DFT results

Formula	Case	Method	Si-N bond distance to the departing ligand in the reactant complex [Å]	Total Wiberg-Mayer bond index to the leaving ligand	Compliance-based force constant of the bond that breaks [N/m]	Total Bader charge of the departing ligand in the reactant complex [e]	D$_{e}$ to unrelaxed fragments [kJ mol⁻¹]
gas-phase reaction SiF3(NSi2H6) → SiF3 + NSi2H6	NSi2H6: disilylamido	PBE0-D3(BJ)	1.681	0.87	487	-0.75	521
gas-phase reaction SiCl3(NSi2H6) → SiCl3 + NSi2H6	NSi2H6: disilylamido	PBE0-D3(BJ)	1.691	0.86	450	-0.75	487
gas-phase reaction Si(NCO)(OMe)3 → Si(OMe)3 + NCO	-	PBE0-D3(BJ)	1.714	0.71	354	-0.84	541